Task: estimate the r2SCAN result for La3CuCl3 [Pm-3m].
Answer: net magnetic moment μ 0.00 Bohr magnetons per atom

Q: What does r2SCAN give for Mg2PtSi [P6_3/mmc]?
A: The ΔE_f is -0.47 eV/atom.